harmonic transition-state theory on RPBE//rev-vdW-DF2 run on elementary step CH2CO* + * → CHCO* + H* on Ru(10-11) finished: log₁₀ of the forward rate constant kf (s⁻¹) at 200 °C = 8.3, log₁₀ of the forward rate constant kf (s⁻¹) at 300 °C = 9.1, log₁₀ of the forward rate constant kf (s⁻¹) at 400 °C = 9.8, log10 of the reverse reaction rate per site in s⁻¹ at unit coverages and 300 °C = 6.4, reactive sticking coefficient at 300 °C (log10) = 0.0
harmonic transition-state theory on RPBE//rev-vdW-DF2 run on reaction MoCp(CO)2* → MoCp(CO)* + CO* on Mo(111) (remark: the saddle has no imaginary mode on a rigid slab) finished: log₁₀ of the forward rate constant kf (s⁻¹) at 200 °C = 12.4, log₁₀ of the forward rate constant kf (s⁻¹) at 300 °C = 12.6, log₁₀ of the forward rate constant kf (s⁻¹) at 400 °C = 12.8, log10 of the reverse reaction rate per site in s⁻¹ at unit coverages and 300 °C = 8.0
harmonic transition-state theory on r2SCAN+rVV10//rev-vdW-DF2 run on elementary step *SiN(CH3)2 + *H → *HN(CH3)2 + *Si on the Ni-terminated (100) surface of δ-phase Ni2Si (b < a < c setting) (remark: the same calculation in rev-vdW-DF2 missed its lab check on barriers) finished: log10 k_fwd (s⁻¹ per site, unit coverages) at 200 °C = -5.3, log10 k_fwd (s⁻¹ per site, unit coverages) at 300 °C = -2.1, log10 k_fwd (s⁻¹ per site, unit coverages) at 400 °C = 0.1
harmonic transition-state theory on optB88-vdW//rev-vdW-DF2 run on reaction SiH4* + Cl* → SiH3* + HCl* on Ru/Si-terminated CsCl-type RuSi(110) (remark: the same calculation in rev-vdW-DF2 missed its lab check on barriers; no saddle was found on the path) finished: log10 k_fwd (s⁻¹ per site, unit coverages) at 200 °C = 6.5, log10 k_fwd (s⁻¹ per site, unit coverages) at 300 °C = 7.9, log10 k_fwd (s⁻¹ per site, unit coverages) at 400 °C = 8.9, log10 of the reverse reaction rate per site in s⁻¹ at unit coverages and 300 °C = 13.1